First-principles data

crystal; symmetry; method; result; measured
Zr2HCl6; Amm2; r2SCAN; "transport spin polarisation P_t (negative for minority spin) 0.0 %; smallest principal value of the plasma frequency tensor 0.12 eV; largest principal component of the r2SCAN plasma frequency tensor 3.39 eV; resistivity–mean free path product 69.2 10⁻¹⁶ Ω m²; product of bulk resistivity and mean free path along the most favourable axis 23.2 10⁻¹⁶ Ω m²; v_F (rms) 5.46 10⁵ m/s"; -
SiO2; C2/m; r2SCAN+rVV10; total magnetic moment per atom 0.00 μB/atom; -
Ag2O; P4_2/mnm; r2SCAN; formation energy per atom -0.04 eV atom⁻¹; Ag2O (cubic, Pn-3m): formation enthalpy -31 kJ/mol (298 K)
Tl2PbMo2O8; R-3m; r2SCAN; electronic part of the relative permittivity (ε_el) 4.45; -
MoReO4F2; P4/mmm; r2SCAN+rVV10; "density 5.65 g cm⁻³; energy above the lowest-energy combination of other phases 115 meV per atom; cohesive energy E_c 5.45 eV atom⁻¹; Fermi-level density of states 0.28 per eV per atom"; -
Cu2TiAl; Fm-3m; r2SCAN; v_F (rms) 5.53 10⁵ m/s; -
LuPt; Pm-3m; r2SCAN; "hyperbolic bandwidth 0.00 eV; chroma C* 22; L* value 79; a* 3; b* 22; lowest principal plasma energy 7.66 eV"; -
Cd2Ta(BO3)3; C2/c; r2SCAN+rVV10; average volume per atom 10.7 Å3/atom; -